According to r²SCAN, Na$_2$KCs$_3$As$_2$ (space group C2/m) (remark: doubtful: the cell and its end members may not have kept one structure) has a mixing energy relative to Cs$_3$Na$_3$As$_2$ and Cs$_3$K$_3$As$_2$ in the R-3m structure of -11.55 meV per atom.